Task: estimate the GGA-PBEsol result for Al5B2P5As2 in Imm2, no. 44.
Answer: computed band gap 0.4 eV

Experimentally, unstrained SiO2 (phase not stated) has a band gap of 9.0 eV (indirect).
Task: estimate the GGA-PBEsol result for beta-cristobalite silicon dioxide in I-42d, no. 122 (+6.75% shear, axes [100] and [001]).
Answer: computed band gap 5.6 eV

Q: What does HSE give for Cd2IrO4 in P2/m, no. 10 (keeping the Mn2IrO4 lattice) (remark: doubtful)?
A: The computed band gap is 0.3 eV.

Q: What does GGA-PBEsol give for Hf2Ti2Al3 in P6/mmm (+1.5% uniaxial strain along [1-100])?
A: The computed band gap is 0.0 eV.

Q: What does HISS give for MnSnSe4 in P2/m, no. 10 (+−+− spin arrangement)?
A: The computed band gap is 0.0 eV.

Task: estimate the HSE result for Zr2Co3Ni in R-3m (+1.5% biaxial strain in the (10-10) plane).
Answer: computed band gap 0.0 eV

Q: What does PBEsol+D3 give for Cu3TeS3F in R3m, no. 160?
A: The computed band gap is 0.3 eV.

Task: estimate the BEEF-vdW result for HfZrCu2Ga2 in P-6m2, no. 187 (-1% [0001] uniaxial strain).
Answer: computed band gap 0.0 eV

Q: What does HSEsol give for CuCoSnSe4 in Imma?
A: The computed band gap is 0.7 eV.

Measurements on CdSiP2 (chalcopyrite, I-42d) find a band gap of 2.21 eV (300 K, pseudodirect, undoped).
Task: estimate the evGW0@PBEsol result for chalcopyrite cadmium silicon phosphide (-2.4% [110] uniaxial strain, lateral dimensions fixed).
Answer: computed band gap 1.9 eV

Task: estimate the B1WC result for MgPbSe2 in C2/m, no. 12.
Answer: computed band gap 1.3 eV

Task: estimate the HSE result for CsCl-type RhIn (under biaxial strain of +1% in the (110) plane, other dimensions fixed).
Answer: computed band gap 0.0 eV

Q: What does r²SCAN give for Sc4AuAg2In in R-3m?
A: The computed band gap is 0.0 eV.

Q: What does r²SCAN give for Mg2AuCu3 in R-3m?
A: The computed band gap is 0.0 eV.

Task: estimate the r²SCAN result for Ta2W3Pb in Cmmm, no. 65.
Answer: computed band gap 0.0 eV

Task: estimate the PBEsol+DMFT result for Rb3RhO4 in I4/mmm, no. 139 (-3% [100] uniaxial strain, lateral dimensions fixed).
Answer: computed band gap 0.0 eV

Task: estimate the HSE result for Nb5MnPt4 in P4/mmm, no. 123.
Answer: computed band gap 0.0 eV

Q: What does LMBJ give for ordered Hg0.25Cd0.75Se in R3m, no. 160?
A: The computed band gap is 1.2 eV.

Task: estimate the rev-vdW-DF2 result for InAlCl6 in C2 (+1% uniaxial strain along [100]).
Answer: computed band gap 3.5 eV

Task: estimate the HSE result for Ge2TeS3 in C2 (-1% uniaxial strain along [010]).
Answer: computed band gap 2.6 eV

Task: estimate the r²SCAN result for ordered MgS0.25Se0.75 in Amm2, no. 38.
Answer: computed band gap 3.3 eV

Q: What does GGA-PBEsol give for Cd3In2Al in Cmmm (-3.6% biaxial strain in the (001) plane)?
A: The computed band gap is 0.0 eV.

Task: estimate the r2SCAN+rVV10 result for ordered Sr0.5Ca0.5N2 in C2, no. 5 (at 4 GPa).
Answer: computed band gap 0.0 eV

Task: estimate the rev-vdW-DF2 result for NbOBrI2 in C2/m, no. 12.
Answer: computed band gap 0.7 eV